{"compound": "elementary step WO2F2* → WO2F* + F* on the Si termination of tetragonal WSi2(112) at 4.8 nm⁻² O precoverage", "system": "lateral cell area: 1.24 nm²", "method": "r2SCAN+rVV10//rev-vdW-DF2", "remark": "the same calculation in rev-vdW-DF2 missed its lab check on clean surfaces' barriers; the barrier may be too high, as the path starts above the reactants' lowest state; the saddle has no imaginary mode on a rigid slab; the surface itself rearranges", "energy of the transition state less that on the clean surface, both relative to the gas [eV]": -0.27}
{"compound": "elementary step Mo((CH3)3CN)2(N(CH3)2)2(ads) → Mo((CH3)3CN)(N(CH3)2)2(ads) + (CH3)3CN(ads) on CO-precovered Mo(321) (5.4 CO nm⁻²)", "system": "lateral cell area: 1.67 nm²", "method": "RPBE//rev-vdW-DF2", "remark": "the barrier may be far too high, as the path may not begin at the reactant's lowest pose; the layer rearranges into a higher form than its reference, and a lower one may exist; the clean surface's value is doubtful", "energy of the transition state less that on the clean surface, both relative to the gas [eV]": 2.57}
{"compound": "the reaction (CH3)3CNH2* → CH3C(CH2)(CH3)NH2* + H* on Ir(111) precovered with 7.8 NH per nm²", "system": "1.03 nm² cell", "method": "RPBE//rev-vdW-DF2", "remark": "the layer has a lower arrangement that the search missed; the barrier may be too high, as the path starts above the reactants' lowest state; the layer rearranges into a higher form than its reference, and a lower one may exist; it binds differently on the clean surface", "energy of the transition state less that on the clean surface, both relative to the gas [eV]": 1.90}
{"compound": "elementary step CCHCH2CCCHCHC* → CCH2CHC* + CCHCHC* on Rh(211) at an O precoverage of 5.6 nm⁻²", "system": "lateral cell area: 1.07 nm²", "method": "rev-vdW-DF2", "remark": "this method missed its lab check on clean surfaces' barriers; the barrier may be too high, as the path starts above the reactants' lowest state; the saddle has no imaginary mode on a rigid slab; the surface itself rearranges; the layer rearranges into a higher form than its reference, and a lower one may exist; the search may have missed a lower arrangement of the layer", "energy of the transition state less that on the clean surface, both relative to the gas [eV]": 1.37}
{"compound": "reaction HCOOH* → CHOH* + O* on Ru(10-15) precovered with 1.2 DMBD per nm²", "system": "1.69 nm² cell, dmbd: 2,3-dimethylbutadiene", "method": "optB88-vdW//rev-vdW-DF2", "remark": "the same calculation in rev-vdW-DF2 missed its lab check on clean surfaces' barriers; the clean surface was searched harder than the layer; the clean surface's cell may differ in width", "energy of the transition state less that on the clean surface, both relative to the gas [eV]": -0.07}
{"compound": "elementary step SiH2I2* → SiHI2* + H* on the Si termination of tetragonal MoSi2(112) at 6.5 nm⁻² Br precoverage", "system": "lateral cell area: 1.24 nm²", "method": "optB88-vdW//rev-vdW-DF2", "remark": "the same calculation in rev-vdW-DF2 missed its lab check on clean surfaces' barriers; the layer has a lower arrangement that the search missed; the surface itself rearranges; the layer rearranges into a higher form than its reference, and a lower one may exist; it binds differently on the clean surface", "energy of the transition state less that on the clean surface, both relative to the gas [eV]": 1.45}
{"compound": "the reaction SiH2Cl2* → SiHCl2* + H* on Ni/Si-terminated NiSi(111) precovered with 2.6 PF3 per nm²", "system": "1.16 nm² cell", "method": "optB88-vdW//rev-vdW-DF2", "remark": "the same calculation in rev-vdW-DF2 missed its lab check on clean surfaces' barriers; the barrier may be too high, as the path starts above the reactants' lowest state; the layer rearranges into a higher form than its reference, and a lower one may exist; it binds differently on the clean surface", "energy of the transition state less that on the clean surface, both relative to the gas [eV]": 0.50}
{"compound": "elementary step Si2H6(ads) + Br(ads) → SiH3SiH2(ads) + HBr(ads) on Si-terminated Mo3Si(110) at a precoverage of 7.4 Br nm⁻²", "system": "lateral cell area: 1.35 nm²", "method": "RPBE//rev-vdW-DF2", "remark": "the layer rearranges into a higher form than its reference, and a lower one may exist; the barrier may be too low, as DFT didn't follow the whole path; it binds differently on the clean surface", "energy of the transition state less that on the clean surface, both relative to the gas [eV]": 3.56}
{"compound": "reaction Ni(CH2CHCH2)(Cp)* → Ni(CH2CHCH)(Cp)* + H* on Al/Ni-terminated NiAl(110) precovered with 3.0 (Cp) per nm²", "system": "lateral cell area: 1.64 nm²", "method": "r2SCAN+rVV10//rev-vdW-DF2", "remark": "the same calculation in rev-vdW-DF2 missed its lab check on clean surfaces' barriers; the barrier may be too high, as the path starts above the reactants' lowest state; the clean surface was searched harder than the layer; the clean surface's cell may differ in width", "energy of the transition state less that on the clean surface, both relative to the gas [eV]": 0.84}
{"compound": "reaction Si2H6* → 2 SiH3* on Co/Si-terminated CoSi(100) precovered with 2.6 acac per nm²", "system": "1.56 nm² cell, acac: acetylacetonate", "method": "RPBE//rev-vdW-DF2", "remark": "the barrier may be too high, as the path starts above the reactants' lowest state; the clean surface's cell may differ in width", "energy of the transition state less that on the clean surface, both relative to the gas [eV]": 1.65}
{"compound": "the reaction Al(C2H5)3* → Al(C2H5)2* + C2H5* on Al/Sc-terminated Al3Sc(111) precovered with 2.5 (MeCp) per nm²", "system": "2.03 nm² cell", "method": "RPBE//rev-vdW-DF2", "remark": "the layer rearranges into a higher form than its reference, and a lower one may exist; may include a further rebuilding of the surface; it binds differently on the clean surface; the clean surface's cell may differ in width", "energy of the transition state less that on the clean surface, both relative to the gas [eV]": 2.29}
{"compound": "reaction Al(CH3)2Cl* → Al(CH3)Cl* + CH3* on Al-terminated RuAl(100) precovered with 2.5 acac per nm²", "system": "1.61 nm² cell, acac: acetylacetonate", "method": "rev-vdW-DF2", "remark": "this method missed its lab check on clean surfaces' barriers; the saddle has no imaginary mode on a rigid slab; it binds differently on the clean surface; the clean surface's cell may differ in width", "energy of the transition state less that on the clean surface, both relative to the gas [eV]": 0.10}
{"compound": "elementary step Ti(CH3)Cl3(ads) + H(ads) → Ti(CH3)Cl2(ads) + HCl(ads) on Al-terminated Al3Ti(110) at a precoverage of 17.1 H nm⁻²", "system": "lateral cell area: 1.4 nm²", "method": "r2SCAN+rVV10//rev-vdW-DF2", "remark": "the same calculation in rev-vdW-DF2 missed its lab check on clean surfaces' barriers; the barrier may be too high, as the path starts above the reactants' lowest state; the surface itself rearranges; the layer rearranges into a higher form than its reference, and a lower one may exist; the search may have missed a lower arrangement of the layer; a lower path, on which other bonds change too, may exist; it binds differently on the clean surface", "energy of the transition state less that on the clean surface, both relative to the gas [eV]": 1.86}
{"compound": "dissociation of adsorbed SiH2Cl2 into adsorbed SiH2Cl and adsorbed Cl on the Si-terminated (10-12) surface of NbSi2 precovered with 9.1 Cl per nm²", "system": "lateral cell area: 1.53 nm²", "method": "rev-vdW-DF2", "remark": "this method missed its lab check on clean surfaces' barriers; the layer has a lower arrangement that the search missed; the surface itself rearranges; counts from the reactant's rearranged layer; the top may be too high, as its layer is in a higher form than the reactant's; the search may have missed a lower arrangement of the layer; may include a further rebuilding of the surface; only an estimate, as no saddle converged; it binds differently on the clean surface", "energy of the transition state less that on the clean surface, both relative to the gas [eV]": 2.13}
{"compound": "the reaction Ti(CH3)Cl3* → TiCl3* + CH3* on Si-terminated C54-TiSi2(111) precovered with 8.8 CH3 per nm²", "system": "1.36 nm² cell", "method": "r2SCAN+rVV10//rev-vdW-DF2", "remark": "the same calculation in rev-vdW-DF2 missed its lab check on clean surfaces' barriers; the surface itself rearranges; the layer rearranges into a higher form than its reference, and a lower one may exist; may include a further rebuilding of the surface; only an estimate, as no saddle converged; it binds differently on the clean surface", "energy of the transition state less that on the clean surface, both relative to the gas [eV]": 2.62}
{"compound": "SiH3CH3* → SiH2CH3* + H* on Si-terminated CoSi2(111) with 3.4 EtCp nm⁻² preadsorbed", "system": "lateral cell area: 1.49 nm²", "method": "rev-vdW-DF2", "remark": "this method missed its lab check on clean surfaces' barriers; the layer has a lower arrangement that the search missed; the barrier may be too high, as the path starts above the reactants' lowest state; the clean surface's cell may differ in width; it binds differently on the clean surface", "energy of the transition state less that on the clean surface, both relative to the gas [eV]": 1.01}